Simulation summary

According to transition-state theory on ωB97M-V//r²SCAN+rVV10, the reaction [C2H6N]* + MoO2Cl2 → Cl* + [C2H6N]MoO2Cl at a full inhibitor layer of (dimethylamino)trimethylsilane (bound by SiMe3(NMe2) + F* → C2H6N* + SiC3H9F; 2.5 per nm²), less one molecule per cell, on amorphous HfO2 slab terminated by 6.7 F per nm² (cell footprint 1.19 nm², gas pressure set to 10 Pa) (remark: not checked against measurements; one patch of a glass that a learned potential made; the slab has a lower form; with estimated vibrations) has a lg(k/s⁻¹) for the reaction starting from the adsorbed state, 400 °C of -3.3.